First-principles data

We ran MACE-MPA-0 (machine-learned potential) on α-quartz germanium dioxide (0001) (5.8 Å film) and found that its γ_surf is 1.52 J/m^2.
We ran LDA on a two-dimensional (2D) nanosheet of AlP (aluminum phosphide) and found that its ionization potential (IP) is 5.46 eV.